tetragonal rutile SnO$_{2}$, In-on-Sn substitution, charge +1, spin 1, about C2v symmetry, nucleus: Sn with 6 O at 2.06 to 2.07 Å, 3.73 Å from the atom with the most spin, mean of 2 alike
functional: r2SCAN on HSE06 geometries
net spin within the atom's Voronoi cell: -0.001 electrons

reaction MoHCp2Cl* → MoCp2Cl* + H* on Mo(110)
functional: RPBE//rev-vdW-DF2
remark: this method puts whole depositions too far uphill; an adsorbate's ring lies on the surface, and has nearly left its metal
reaction energy relative to isolated adsorbed species, without coadsorbate interactions: -0.06 eV

MoS$_{2}$, struck Mo lattice atom, 2H, bonded to 6 S, 150-atom periodic cell, 0 K, lattice optimised with r2SCAN+rVV10, four-index PKA direction [-1 0.5 0.5 0.29], 24° from the closest bond, path 1.0 Å from the S atom lying 2.2 Å ahead
functional: r2SCAN molecular dynamics
highest kinetic energy reached by any atom except the primary knock-on atom after a recoil of 6.91 eV: 1.9 eV
highest kinetic energy reached by any atom except the primary knock-on atom after a recoil of 11.9 eV: 3.8 eV
highest kinetic energy reached by any atom except the primary knock-on atom after a recoil of 14.3 eV: 4.6 eV
highest kinetic energy reached by any atom except the primary knock-on atom after a recoil of 17.2 eV: 5.7 eV
highest kinetic energy reached by any atom except the primary knock-on atom after a recoil of 18.8 eV: 6.4 eV
highest kinetic energy reached by any atom except the primary knock-on atom after a recoil of 20.6 eV: 7.1 eV

MoP (#187), Pt solute, chemical-potential range limited by precipitation of the pure elements or by vacancies forming spontaneously, without other compounds as competing phases
functional: RPBE on r2SCAN geometries
remark: the same calculation in r2SCAN missed its lab check; this route is in doubt
Mo-rich equilibrium activation enthalpy of diffusion via V_Mo, with its most stable site as the zero of energy: 5.86 eV
P-rich equilibrium activation enthalpy of diffusion via V_Mo, with its most stable site as the zero of energy: 4.17 eV

Si (#194), hexagonal-diamond structure, in tension along [0001], other stresses relaxed
functional: r2SCAN
transverse strain ε_[2$\bar{1}$$\bar{1}$0] under an applied tensile strain of 15%: -1.2 %
transverse strain ε_[2$\bar{1}$$\bar{1}$0] under an applied tensile strain of 17.5%: -1.4 %
transverse strain ε_[2$\bar{1}$$\bar{1}$0] under an applied tensile strain of 20%: -1.5 %
transverse strain ε_[2$\bar{1}$$\bar{1}$0] under an applied tensile strain of 22.5%: -1.5 %

ordered Hf$_{0.5}$Zr$_{0.5}$O$_{2}$ (#7), Sr-on-Hf substitution neighboring an interstitial H atom, polar orthorhombic phase, Hf and Zr in alternate (001) planes, charge 0, spin 1/2, about C1 symmetry, nucleus: Zr with 7 O at 2.02 to 2.31 Å, 2.1 Å from the atom with the most spin
functional: PBEsol on HSE06 geometries
remark: this charge is never the stable one
quadrupolar coupling constant of ⁹¹Zr: -19.4 MHz
net spin within the atom's Voronoi cell: -0.008 electrons

Ge-doped AlAs (F-43m, 6.8×10²⁰ cm⁻³, 3.12% of Al sites substituted), neutral dopants in a periodic supercell, undoped r2SCAN lattice parameters, without SOC
functional: HSE06 on r2SCAN geometries
remark: not checked against measurements
calculated centre of gravity of the majority-spin impurity band in the band gap above the top of the valence band: 1.78 eV
calculated onset of the in-gap majority-spin impurity band (VBM set to zero): 1.43 eV
calculated in-gap IB maximum, E$_{max}$ − E$_{v}$ (majority spin): 1.88 eV
occupancy of the majority-spin in-gap impurity band: 100 %
percentage germanium character of the dopant-induced in-gap band in the majority spin channel: 31 %
contribution of the atoms neighboring Ge to the majority-spin in-gap impurity band: 42 %

α-cristobalite SiO$_{2}$(101) surface with 4.9 single silanol groups per nm², band of the O-H stretch of OH bonded to Zr (the 2nd highest in wavenumber of 3 such; one mode per cell) at the reacting site before the step Zr-O-H* + Hf(NMe2)4 → Zr-O-Hf(NMe2)3* + HNMe2 (earlier: ZrCl4 binds at O-H and loses Cl as HCl, then H2O replaces the grafted group's Cl with OH, releasing HCl (three times)), computational cell 1.6 nm² in area
functional: r2SCAN+rVV10
remark: such values missed their lab check in r2SCAN+rVV10
band position (harmonic approximation): 3841 cm-1
anharmonic frequency (Morse estimate): 3655 cm-1
harmonic wavenumber with deuterium substituted for hydrogen: 2797 cm-1

baddeleyite-type HfO$_{2}$, S-on-O substitution neighboring an interstitial Cu atom, lowest-energy configuration for each charge state
functional: DD-r2SCAN
remark: not checked against measurements
charge-state +1 relaxation volume, Fermi level pinned to the valence band edge: 6.8 Å3
trace of the relaxation volume tensor for q = +1, E$_{F}$ at the CBM: 8.0 Å3
linear strain dependence of the formation energy under in-plane biaxial tension on (001), defect charge +1, Fermi level pinned at the valence band edge: -358 meV/%
strain derivative of the defect formation energy under uniaxial tension along [100], charge state +1, Fermi level at the VBM: 1 meV/%

HI_ads → H_ads + I_ads on I-precovered Ir(111), with 5.8 × 10^14 I atoms/cm² already on the surface, slab area 1.03 × 10⁻¹⁴ cm² per cell
functional: harmonic transition-state theory on rev-vdW-DF2
remark: this method missed its lab check on clean surfaces' barriers
decadic logarithm of the forward rate coefficient in s⁻¹ at 200 °C: 11.5
decadic logarithm of the forward rate coefficient in s⁻¹ at 300 °C: 11.8
decadic logarithm of the forward rate coefficient in s⁻¹ at 400 °C: 12.0
log10 of the backward rate constant in site⁻¹ s⁻¹ at 300 °C and unit coverages: 4.9

4H-SiC (P63mc), interstitial Ru, net spin 0 μB at charge +2 and 1 μB at charge +1
functional: r2SCAN + one-dimensional multiphonon theory with HSE06 coupling
remark: the carrier changes its orbital on the way; from an extrapolated curve; other routes probably dominate; such values missed their lab check badly, and real capture can be far faster
direct NMP electron capture cross section, 300 K, charge state +2: 1.6e-15 cm²

Hf(NEtMe)4 adsorbed on bare bixbyite In2O3(111), coverage 0.56 per nm², intact
functional: r2SCAN+rVV10
Q$_{Bader}$(adsorbate), net: 0.18 e
ΔE$_{vac}$ on adsorption: -0.74 eV

GaMe3 adsorbed on GaAs(110), with one OH on each top Ga and one H on each top As, not dissociated, surface concentration 0.74E14 cm-2
functional: RPBE-D3//r2SCAN+rVV10
remark: not checked against measurements; the surface is metastable, as it has a lower form; at best metastable, as a reacted form is lower in r2SCAN+rVV10
E$_{ad}$ (negative values indicate attraction to the surface): -0.85 eV

bare (110) surface of RuAl, ordered monolayer of the thiol C11H24OS (R-SH → RS* + ½ H2, R = 11-hydroxyundecyl), surface density 5.32 molecules per nm², 2 in each cell
functional: rev-vdW-DF2
remark: this kind of calculation missed its lab check; r2SCAN+rVV10's magnetism here may be an artefact; such tilts were far too large
avg. tail tilt vs. surface normal: 14 degrees

interstitial H near the interface of HfO2 on GaN(0001), 1.1 Å into the amorphous HfO2 from interface 1, the Ga face, (0001), of GaN against HfO2, bonded to 1 O at charge +1, bonded to 1 Ga + 1 Hf at charge -1, Fermi level at the VBM of GaN, against H2 molecules
functional: HSE06
remark: one site in one model; its depth differs with its charge; not checked against measurements
defect formation energy in charge state -1: 3.97 eV

pristine (0001) facet of hexagonal-phase La$_{2}$O$_{3}$, C atom (bonded to 3 H and N; one of 8 alike) of intact adsorbed Hf(NMe2)4, coverage = 0.83/nm2
functional: HSE06 ΔSCF on r2SCAN+rVV10 geometries
remark: its lab check passed, but had no case like this; a little less sure, as it converged slowly
BE(C 1s) relative to E$_{vac}$ of the surface prior to adsorption (single-line experimental calibration): 290.12 eV

FSG dielectric (SiOF) with [F] = 7 at.% (Si$_{36}$F$_{8}$O$_{68}$), reaction Si-O + H2S → Si-SH + H-O of one molecule with one Si-O bond, one bond chosen for product stability, 1.63 Å long, coordination 4 O at the attacked Si and 2 Si at the leaving O, angle at that O 128°
functional: PBE0-D3(BJ) on r2SCAN+rVV10 geometries
remark: the same calculation in r2SCAN+rVV10 missed its lab check on reaction energies; the glass is a bond-switching model
product-state energy with the free molecule plus empty glass as the zero of energy (negative = more stable): 0.06 eV

gallium zinc oxide (amorphous, 1 Ga per 2 Zn), Zn atom (bonded to 4 O; 3.70 Å from the defect) at an O vacancy holding two H (charge +2; as one H on metal and a hydroxyl; the missing O was bonded to 1 Ga and 3 Zn; nearest metals Ga at 1.7 Å, Zn at 2.3 Å, Zn at 2.8 Å, Zn at 3.0 Å and Zn at 3.4 Å)
functional: r2SCAN
remark: such values missed their lab check; a learned potential made the glass
⁶⁷Zn quadrupolar coupling constant C_Q: -11.5 MHz
η$_{Q}$: 0.54

monoclinic ZrO$_{2}$, Cl-on-O substitution neighboring an Y-on-Zr substitution, lowest-energy configuration for each charge state
functional: r2SCAN
remark: not checked against measurements
lowest eigenvalue of the elastic dipole tensor in charge state 0 (positive for lattice expansion): 2.8 eV
intermediate eigenvalue of the elastic dipole tensor in charge state 0 (positive for lattice expansion): 12.3 eV
highest principal component of the elastic dipole tensor, P$_{max}$ (charge state 0, positive for expansion of the host): 28.5 eV

bare β-Si3N4(10-10), recoil ejection of Si from the surface, momentum imparted along the outward normal to Si lying 0.55 Å below the uppermost atom and held to the surface by 4 Si-N bonds, 1.32 nm² surface cell at 0 K
functional: HSE06 on r2SCAN geometries
remark: not checked against measurements
frozen-geometry removal energy E$_{rem}$ of neutral Si: 14.07 eV

amorphous phase of InGaZnO$_{4}$ (270 K/ps quench), metal atom (of those within 4 Å) whose 1s level changes most at an O vacancy (charge +2)
functional: r2SCAN
remark: such values missed their lab check, which had only other elements; a learned potential made the glass; some sites aren't minima in HSE06; some sites include a lasting rearrangement of the glass
mean abs(C_Q) of ¹¹⁵In over 14 sites where the atom is In: 289 MHz
minimum magnitude of the ¹¹⁵In quadrupolar coupling constant C_Q over 14 In sites: 131 MHz
upper end of the range of ¹¹⁵In C_Q magnitudes at 14 indium sites: 504 MHz
standard deviation (1σ) of the magnitude of the ¹¹⁵In quadrupolar coupling constant C_Q over 14 In sites: 100 MHz
8-site mean of the magnitude of C_Q = eQV_zz/h for In-115 bound to 5 O: 272 MHz

AlN, Sc-on-Al substitution neighboring a N vacancy, charge +2, spin 1/2, about Cs symmetry, nucleus: Al with 4 N at 1.88 to 1.93 Å, 5.36 Å from the atom with the most spin, mean of 2 alike
functional: r2SCAN on HSE06 geometries
²⁷Al C$_{Q}$: 3.62 MHz
net spin within the atom's Voronoi cell: 0.005 electrons

ZnO, Mo-on-Zn substitution, charge +3, spin 1/2, about Cs symmetry, nucleus: Zn with 4 O at 1.95 to 2.09 Å, 3.46 Å from the atom with the most spin, mean of 2 alike
functional: HSE06
remark: the isotropic part lacks core polarization
principal component of A(⁶⁷Zn) with the smallest absolute value: 7.35 MHz
middle ⁶⁷Zn A-tensor principal value (ordered by magnitude): 7.45 MHz
⁶⁷Zn principal hyperfine coupling constant (largest in magnitude): 9.21 MHz

MgZnO2 (Pmc21) with Mo on 6.25% of the Zn sites (1.3×10²¹ cm⁻³), ordered alloy, periodic array of neutral dopants, at the undoped r2SCAN lattice, site symmetry 1, no spin-orbit coupling
functional: TASK on r2SCAN geometries
remark: not checked against measurements; another form is close in energy, and other methods may prefer it
average minority-spin Mo d-level energy in the conduction band above the valence-band edge: 6.48 eV
bottom of the minority-spin Mo d level in the conduction band above the valence band edge: 6.09 eV
upper edge of the minority-spin Mo d resonance in the conduction band relative to the VBM: 7.16 eV
occupation of the minority-spin Mo d state in the CB: 0.0 %
percentage of the minority-spin Mo d level in the conduction band residing on the Mo atom: 64 %

transition state 2 for oxidative attack of aqueous H$_{2}$SO$_{5}$ on the Si-Ge bond of the SiGe model cluster Si(OH)$_{3}$-GeH$_{3}$, 3 further explicit waters, etchant at 1 mol/L, its parts already together, multistep oxidation; at this point: Ge-O forms, Si-Ge breaks, O-O breaks and 2 H transfers
functional: B3LYP-D4/C-PCM
internuclear distance of the scissile Si–Ge bond to the leaving group: 2.477 angstrom
abs(ν$_{imag}$): 461 cm-1

hydrogen-terminated germanium (111) with one hydrogen atom on every surface atom, band of the Ge-H stretch of GeH bonded to three Ge (5 modes per cell) at the reacting site before the step Ge-H* + MoO2Cl2 → Ge-MoO2Cl* + HCl, computational cell 1.2 nm² in area
functional: rev-vdW-DF2
intensity-weighted mean harmonic frequency: 1958 cm-1

Ru (P63/mmc), ordered alloy with Si on 1 of 16 Ru sites, neutral Ru15Si cell of symmetry P-6m2, in tension along [0001], other stresses relaxed
functional: RPBE
remark: not checked against measurements; earlier instabilities weren't tested; the pure host has one before its peak
ideal tensile strength (first maximum of the true stress): 32.4 GPa
engineering tensile strain at peak stress: 11.3 %
relative change in theoretical tensile strength σ$_{th}$ vs. the pure host: -18.6 %

gaseous VO(SiClF2)Cl2
functional: ωB97X-D3(BJ)
remark: a species has a lower, rearranged form
electric dipole moment: 1.72 D

amorphous In-Ga oxide (In:Ga = 1:5), O atom (neighbours Ga at 1.88 Å (which has 4 O), Ga at 2.08 Å (6 O), In at 2.25 Å (6 O), In at 2.40 Å (6 O)), defect-free, quenched sample 2, 1 eV broadening, energy scale calibrated to ZnO's measured peak
functional: r2SCAN with a full core hole
remark: such values missed their lab check; a learned potential made the glass
rising-edge energy at 0.25 Mb in the O K-edge absorption spectrum: 532.19 eV
centroid energy of the O K-edge absorption spectrum between 528 and 548 eV: 538.37 eV
energy of the 1st of 4 peaks in the oxygen K-edge X-ray absorption spectrum: 533.9 eV
O K-edge photoabsorption peak location (no. 2 of 4): 536.3 eV
energy of the 3rd of 4 peaks in the O K-edge XAS spectrum: 538.3 eV
O K-edge XANES peak energy (peak 4 of 4): 541.0 eV

additional He atom in a-Ta$_{2}$N, mean over cells, most stable site half filled in equilibrium with ideal He gas
functional: r2SCAN
remark: not checked against measurements; a cell of the glass isn't fully settled; a most stable site has a host atom moved to another place, and a lower one may have been missed; a learned potential made the glass
log₁₀[p$_{gas}$(25 °C)/bar]: 27.5
log₁₀[p$_{gas}$(100 °C)/bar]: 23.2
log₁₀[p$_{gas}$(400 °C)/bar]: 15.5

Ni(C$_{2}$H$_{4}$)Cl/Ni(111)
functional: optB88-vdW//rev-vdW-DF2
remark: the same calculation in rev-vdW-DF2 missed its lab check
E$_{form}$ using solid Ni and CH$_{4}$, HCl and H$_{2}$ gases as references: 0.59 eV

N vacancy close to the Si$_{3}$N$_{4}$/GaN interface for the two polar orientations of GaN, a-Si$_{3}$N$_{4}$/GaN(000$\bar{1}$) N-face, interface 2, 3.7 Å into the a-Si$_{3}$N$_{4}$, site bonded to 3 Si
functional: HISS
remark: one site in one model; includes a wider rearrangement of the stack; not converged with the cell's size; the same calculation in HSE06 missed its lab check
effective correlation energy U for defect charge q = +2: 0.55 eV